Simulation summary

| formula | space group | system | functional | remark | result |
|---|---|---|---|---|---|
| zinc-doped InAlP2 (P-4m2) with [Zn_In] = 1.4×10²¹ cm⁻³ (12.5% of that sublattice) | - | ordered alloy, neutral dopants in a periodic supercell, undoped r2SCAN lattice parameters, without SOC | LAK on r2SCAN geometries | not checked against measurements | distance of the Fermi level below the top of the valence band when as many holes are added to the undoped host's rigid bands 0.282 eV; Fermi-level DOS of the undoped crystal in the rigid-band approximation (RBA) at the same hole density p 9.7e+21 per eV per cm³ |
| α-cristobalite SiO2(101) with 4.9 single silanols per nm² | - | band of the symmetric Ru-C stretch of CH bonded to two C and Ru (mixed with the skeletal bend at Ru bonded to seven C and O; one mode per cell) at the reacting site before the step O-Ru(C5H5)(CO)2* + H2O → O-Ru(OH)(CO)2* + CpH (earlier: RuCpEt(CO)2 binds at O-H and loses Et as C2H6), 1.6 nm² cell | DFT (PBEsol) | not checked against measurements; less sure, as it couples to atoms that were held | infrared intensity per cell for polarization perpendicular to the surface 3.5 km/mol |
| AlN | - | nitrogen–aluminum divacancy, spin-polarized, total moment 1 μB at charge state +1 and 0 μB at charge state 0, not the lowest-energy structure but a metastable one at charge state 0 | r2SCAN meta-GGA | from an extrapolated curve; such barriers missed their lab check, and real ones can be far lower | classical hole capture barrier at charge 0 from the configuration coordinate diagram 0.43 eV |
| H_i near the interfaces of the ZrO2/SiO2/Si(001) stack | - | 2.4 Å on the ZrO2 side of interface 2, the first interface of SiO2 with ZrO2, bonds to 1 O (q = +1), to 2 Zr (q = -1) | r2SCAN meta-GGA | one site in one model; not converged with the cell's size; the same calculation in HSE06 missed its lab check | +1/-1 trap level above the silicon valence band edge 0.37 eV |
| fluorinated rutile SnO2(110), with 9.3 F per nm² | - | reaction Sn* + 4 F* + 2 Hacnac(g) → Sn vacancy + SnF2(acnac)2(g) + 2 HF(g) (acnac = 4-iminopent-2-en-2-olate) at a top Sn atom (originally bonded to 5 O and 1 F), 1.29 nm² cell | r2SCAN+rVV10 | this method missed its lab check on which materials etch; sensitive to the slab's thickness | overall energy of reaction per atom etched 4.85 eV |
| F on N's site with added H near the interface of Al2O3 on GaN(0001) | - | depth 0.4 Å in the GaN, Ga-polar (0001) face against Al2O3, interface 1 | TASK | one site in one model; a metastable level in HSE06; includes a wider rearrangement of the stack; the same calculation in HSE06 missed its lab check | (0/-1) charge transition level above the VBM of GaN 2.16 eV |
| Ga-Zn-O in the amorphous phase (Ga:Zn at. ratio 2:1) | - | O atom (bonded to 1 Ga and 2 Zn; 2.54 Å from the defect) at an O vacancy holding one H (charge -1; as H on metal; the missing O was bonded to 3 Ga; nearest metals Ga at 1.6 Å, Ga at 1.7 Å, Ga at 2.2 Å, Zn at 3.3 Å and Ga at 3.5 Å) | LAK on r2SCAN geometries | such values missed their lab check; a learned potential made the glass; metals trap two of the electrons | electric quadrupole coupling constant C_Q of the O-17 nucleus 5.23 MHz |
| TiSi2 | Cmcm, No. 63 | Ir impurity, rich limits from the elemental reference phases or the onset of spontaneous vacancy formation, neglecting secondary compound phases | optB86b-vdW on r2SCAN geometries | the same calculation in r2SCAN missed its lab check | Q (V_Ti mechanism, equilibrium, Ti-rich, from the most stable site) 10.24 eV; equilibrium activation energy Q for diffusion via Si vacancies in the Ti-rich limit, measured from its lowest-energy site 1.32 eV; equilibrium activation energy Q for diffusion via Ti vacancies in the Si-rich limit, measured from its lowest-energy site 6.00 eV; Q (V_Si mechanism, equilibrium, Si-rich, from the most stable site) 2.16 eV |
| dissociation of adsorbed (CH3)2NNH2 into CH3N(CH2)NH2* and H* on Ru(0001) bearing 1.3 2,4-dimethylpentadienyl per nm² | - | 1.59 nm² cell, dmpd: 2,4-dimethylpentadienyl | harmonic transition-state theory on optB88-vdW//rev-vdW-DF2 | the same calculation in rev-vdW-DF2 missed its lab check on clean surfaces' barriers; may be too fast, as any rise to the separated fragments isn't counted | log₁₀ of the forward rate constant k_f (s⁻¹) at 200 °C 5.9; log₁₀ of the forward rate constant k_f (s⁻¹) at 300 °C 7.0; log₁₀ of the forward rate constant k_f (s⁻¹) at 400 °C 7.9 |
| gas-phase dissociation MnCp(CO)2(NCMe)⁻ (in loosely held pieces) → Mn(CO)2(NCMe) + Cp⁻ | - | NCMe: acetonitrile | ωB97M-V//ωB97X-D3(BJ) | not checked against measurements; the double hybrid and the other functionals disagree; the ion may have a lower form; spin-contaminated | dissociation energy (T = 0 K) 2.66 eV |
| hydroxyl-terminated monoclinic HfO2 (-111) (terminal OH: 2.3 nm⁻², bridging OH: 2.3 nm⁻², H2O: 2.3 nm⁻²) | - | Si atom (in Cl3Si; bonded to 3 Cl, and to 2 O of the surface) of reacted SiCl4 (split into Cl3Si (on Hf and O) and Cl (with no bond to the surface)), adsorbate coverage of 0.76 per nm² | r2SCAN on r2SCAN+rVV10 geometries | other products may be lower | net Bader charge of the silicon atom in the ground state 3.00 e; net Bader charge of the core-ionized silicon atom, core-hole charge included 2.58 e; Bader electrons gained by the adsorbate upon core-hole creation (overestimates the charge transfer) 0.47 |
| reaction of InCl3 with PH3 to form In(PH2)Cl2 and HCl in the gas phase | - | - | CCSD(T)//ωB97X-D3(BJ) | the same calculation in ωB97M-V missed its lab check on activation energies; its basis overbinds saddles with such heavy atoms, so the barrier is probably too low | enthalpy of activation at 298 K (singlet pathway, from separated reactants) 57.3 kJ/mol |
| clean GaP(110) | - | reaction Zn(C2H5)2(g) → ZnC2H5* + C2H5* (dissociative adsorption; ZnC2H5 goes to the P atom and C2H5 to the Ga atom) at two bonded surface atoms (bare Ga and bare P), 1.25 nm² cell | rev-vdW-DF2//r2SCAN+rVV10 | not checked against measurements | reactant adsorption energy (negative if bound) -0.87 eV; energy change on forming the product from the separated reactants -1.55 eV |
| reconstructed, unterminated β-Si3N4(0001) slab | - | one impact of a neutral 5 eV O atom, 0° off-normal, 0 K slab, initial line of flight 1.78 Å from N (z = 0.8 Å) and 0.46 Å from Si (z = 1.9 Å), depth z positive into the slab from the outermost host atom | r2SCAN molecular dynamics | the total energy wasn't well conserved; one trajectory, not a mean | projectile kinetic energy at 54.7 fs 1.72 eV; projectile kinetic energy at 68.2 fs 1.88 eV; projectile kinetic energy at 82.1 fs 1.30 eV; projectile kinetic energy at 103.3 fs 0.86 eV; projectile kinetic energy at 165 fs 0.07 eV; projectile kinetic energy at 207.1 fs 0.02 eV |
| In-Ga-O in the amorphous phase (In:Ga at. ratio 1:5) | - | O atom (bonded to 1 In and 2 Ga; 3.64 Å from the defect) (the higher in coupling of 2 such) at interstitial H (charge -1; as a hydroxyl; nearest metals Ga at 2.2 Å, In at 2.6 Å, Ga at 2.8 Å, Ga at 2.8 Å and Ga at 3.1 Å) | LAK on r2SCAN geometries | such values missed their lab check; a learned potential made the glass; metals trap two of the electrons, and in HSE06 such forms are almost never as stable as charge +1; includes a lasting rearrangement of the glass | electric quadrupole coupling constant C_Q of the O-17 nucleus 6.20 MHz |
| V_O near the a-Y2O3/a-SiO2 interface | - | d = 2.7 Å from interface 1 into a-Y2O3, local coordination 4 × Y | HSE06 hybrid DFT | one site in one model; a nearby site is lower; a lower state of another sort isn't counted; this method missed its lab check | effective correlation energy U for defect charge q = 0 0.83 eV |
| Nb in place of one Pt atom 4.6 Å below the Pt(111) surface | - | - | rev-vdW-DF2 | - | height of Nb relative to the top atomic plane of the clean surface -4.54 Å; off-site displacement of Nb 0.03 Å; nearest-neighbor Nb–Pt distance 2.74 Å; atoms-in-molecules (AIM) charge of niobium 1.64 e; largest shift in a host atom's position 0.04 Å |
| 4-atom Mg cluster on bare W-terminated WC(0001) | - | most stable configuration found, no reaction with the surface | RPBE | the same calculation in r2SCAN+rVV10 missed its lab check | binding energy per atom relative to isolated adatoms (positive = bound) 0.25 eV; ΔE per atom relative to bulk metal -0.20 eV; E_b/n relative to isolated gas-phase atoms (positive = bound) 1.53 eV; E_2 + E_2 − E_N (adsorbed clusters, N the total number of atoms) 0.42 eV |
| Si₂=N• dangling bond with added F near the polar-face Si3N4/GaN interface | - | a-Si3N4/GaN(0001) Ga-face, interface 1, 2.7 Å into the a-Si3N4 | HSE06 hybrid DFT | one site in one model; the carrier is trapped on other atoms nearby; the site was built around H, so may be tight; a lower structure may be missing; not checked against measurements | fluorine binding energy (positive when bound, relative to the free atom) for a charge-conserving reaction at q = 0 2.07 eV |
| ordered Hf0.5Zr0.5O2 | Pc, No. 7 | complex of W substituting for Hf and N substituting for O, polar ortho. phase, Hf and Zr (001) planes stacked alternately, O site of coordination number 3, net charge +3, C1 defect symmetry | r2SCAN meta-GGA | the structure may be metastable in r2SCAN | N–O bond length at the defect 1.464 Å; total spin magnetic moment 0 μ_B |
| O atom adsorbed on Rh(111) at a PF3 precoverage of 3.0 nm⁻² | - | slab cell with a surface area of 1.01 nm² | rev-vdW-DF2 | - | Bader charge on the adsorbate (net) -0.73 e; work function change upon adsorption, ΔΦ 0.06 eV; upper end of the adsorbate's harmonic vibrational spectrum 493 cm^-1 |
| orthorhombic antipolar HfO2 (space group No. 61, Pbca) containing uncompensated oxygen vacancies on 1.56% of the O sublattice | - | in its most stable orientation for a coherent match to the (001) plane of the polar polymorph under 0% biaxial strain, Hf32O63 supercell | r2SCAN+rVV10 | not checked against measurements | min(a_pc, b_pc, c_pc) 4.993 Å; intermediate pseudo-cubic cell parameter 5.017 Å; longest pseudocubic axis 5.230 Å |
| aqueous cleavage of the Si-P bond in SiF3-PH2 (cluster model of phosphorus-doped silicon) by OH⁻ | - | 3 extra explicit H2O, [etchant] = 1 M, associative pathway | PBE0-D3(BJ)/SMD//B3LYP-D4 | this method missed its lab check; no saddle was found, so a constrained structure stands in for it | ΔG‡(TS1) vs. separated reactants (Si–O formation + H transfer, 25 °C) 38.3 kJ/mol |
| regular O atom near the interface of Al2O3 on As-terminated In0.5Ga0.5As(001) | - | 1.5 Å into the amorphous Al2O3 from interface 1, the upper As-terminated (001) face of In0.5Ga0.5As against Al2O3, total charge +1, reaction: H in a bond of the channel → H on the interface's O | r2SCAN meta-GGA | one path at one site in one model; an end point may not be fully relaxed; the path dips below its start; the reactants have a lower arrangement; not checked against measurements | reaction energy ΔE_r (E_FS − E_IS) -0.44 eV |
| monoclinic ZrO2 | P21/c | Fe on Zr's site, net spin 5 μB at charge -1 and 4 μB at charge -2 | HSE06 hybrid DFT | the host also self-traps holes; such energies were too low in their lab check | vertical emission energy for recombination of a valence band hole with the defect in charge state -2 2.50 eV; vertical absorption energy for exciting a valence band electron to the defect at charge -1 4.37 eV |
| amorphous Ga-Zn oxide (Ga:Zn = 5:1) | - | O atom (bonded to 2 Ga and 1 Zn; 3.40 Å from the defect) at an O vacancy holding two H (charge +2; as one H on metal and a hydroxyl; the missing O was bonded to 3 Ga; nearest metals Ga at 1.9 Å, Ga at 2.0 Å, Ga at 2.1 Å, Zn at 3.0 Å and Ga at 3.1 Å) | r2SCAN meta-GGA | not checked against measurements; a learned potential made the glass; without the cell's charged background, about 0.2 eV higher per unit of positive charge; with the core hole its sign may differ | initial-state O 1s binding energy relative to the average for oxygen in the defect-free film -0.48 eV; O 1s binding energy shift without final-state effects, relative to the same atom in the absence of the defect -0.06 eV |
| interstitial O near the orthorhombic Hf0.5Zr0.5O2(100)/amorphous SiO2 interface | - | 4.8 Å from interface 1 in a-SiO2, bonded to 2 Si for q = 0 and to 2 Si for q = -2 | HSE06 hybrid DFT | one site in one model; the defect moves or rebonds away from this site; its depth differs with its charge; this method missed its lab check | effective correlation energy U for defect charge q = -1 -0.27 eV |
| reaction MoHCp(CO)3* → MoH(cyclo[CCHCHCHCH])(CO)3* + H* on Mo(110) precovered with 9.1 CO per nm² | - | slab cell with a surface area of 1.75 nm² | harmonic transition-state theory on rev-vdW-DF2 | this method missed its lab check on clean surfaces' barriers; the barrier may be too high, as the path starts above the reactants' lowest state; a lower path, on which other bonds change too, may exist; any barrier to entering the layer is left out; may be too fast, as any rise to the separated fragments isn't counted | log10 of the reactive sticking coefficient at 300 °C, neglecting site blocking by the layer 0.0 |
| gas-phase ligand-exchange reaction SiBr4 + AlI3 → SiBr3I + AlBrI2 | - | - | r2SCAN-D4//ωB97X-D3(BJ) | not checked against measurements | enthalpy change of the reaction at 298 K 1.6 kJ/mol |
| MoCl5 adsorbed on Si-terminated Mo3Si(110) precovered with 7.4 Cl per nm² | - | slab cell with a surface area of 1.35 nm² | rev-vdW-DF2 | the layer rearranges into a higher form than its reference, and a lower one may exist | d_min(Cl–Mo), adsorbate Cl to surface Mo 2.45 Å; d_min(Cl–Si), adsorbate Cl to surface Si 2.54 Å; longest molybdenum-chlorine bond length in the adsorbate 2.56 Å |
| Si | Fd-3m, No. 227 | Pd interstitial at the Lomer dislocation, Burgers vector 1/2⟨110⟩, line along ⟨110⟩, glide plane (001), core structure: 5/7 ring, one defect per 15.4 Å of line | HSE06 on r2SCAN geometries | the same calculation in r2SCAN missed its lab check; the crystal between the cell's cores is strongly sheared | dislocation binding energy for a Fermi level 0.23 eV above the valence band maximum, positive if attractive 0.92 eV; dislocation binding energy for a Fermi level 0.93 eV above the valence band maximum, positive if attractive 0.92 eV |
| cyclo[CCHCHCHCHCH] adsorbed on Al/Ru-terminated RuAl(110) | - | - | rev-vdW-DF2 | this method missed its lab check | E_f (vs. CH4(g), H2(g)) 5.53 eV |